{"formula": "Si(100) 2×1 with both atoms of every dimer bearing one H", "case": "etch step (*Si)2SiF2 + HF(g) + NH3(g) → (*Si)SiF3 + *SiH + NH3(g) (HF breaking the Si-Si back bond, with NH3 as the proton's relay; once the site has reacted with 1 HF), simulation cell with a 1.18 nm² cross-section parallel to the surface", "xc": "RPBE//r2SCAN+rVV10", "remark": "not checked against measurements", "ΔE_co-ads of the two molecules prior to reaction (negative means binding) [eV]": -0.29, "ΔE_rxn (separated reactants → separated products) [eV]": -0.74, "reaction energy from the separated reactants to the adsorbed products, before desorption [eV]": -0.64, "product desorption energy [eV]": -0.09}
{"formula": "α-cristobalite SiO₂(101) at a single-silanol coverage of 4.9 groups/nm²", "case": "etch step (*O)3SiF + HF(g) + iPrOH(g) → (*O)2SiF2 + *OH + CH3(CH(CH3)(OH))(g) (HF breaking the Si-O back bond, with iPrOH as the proton's relay), computational cell spanning 1.63 nm² in the surface plane", "xc": "HSE06-D3(BJ)//r2SCAN+rVV10 with a CCSD(T) cluster correction", "remark": "not checked against measurements", "pre-reaction coadsorption energy of the two molecules (negative values indicate binding) [eV]": -1.31, "ΔE (separated reactants → separated products) [eV]": 0.20, "reaction energy from separated reactants to adsorbed products [eV]": -0.51}
{"formula": "NH₂/NH-terminated β-Si₃N₄(0001) (6.0 NH₂/nm², 6.0 NH/nm²)", "case": "etch step (*N)2GeF2 + HF(g) + H2O(g) → (*N)GeF3···*NH + H2O(g) (HF adding across the Ge-N back bond, with H2O as the proton's relay; once the site has reacted with 1 HF; Ge in place of the reacting Si atom; the site also has a dative bond to *NH2), computational cell spanning 1.50 nm² in the surface plane", "xc": "rev-vdW-DF2//r2SCAN+rVV10", "remark": "not checked against measurements; a lower adsorbed state, with the proton already passed, may exist", "pre-reaction coadsorption energy of the two molecules (negative values indicate binding) [eV]": -1.23}
{"formula": "amorphous Si2N2O with 1.7 NH2, 3.4 OH and 3.4 NH per nm²", "case": "etch step (*NH)(*O)SiF2 + HF(g) + HF(g) → (*O)SiF3···*NH2 + HF(g) (HF adding across the Si-N back bond, with a second HF as the proton's relay; once the site has reacted with 1 HF), at the Si that starts bonded to F at 1.58, F at 1.60, O at 1.62 and N at 1.68 Å, 1.18 nm² cell", "xc": "r2SCAN+rVV10", "remark": "not checked against measurements; one patch of a glass that a learned potential made; one site of one small amorphous model; the surface is metastable, as it has a lower form", "pre-reaction coadsorption energy of the two molecules (negative values indicate binding) [eV]": -1.33, "energy of reaction for the most favourable site examined, with reactants and products at infinite separation [eV]": -0.55}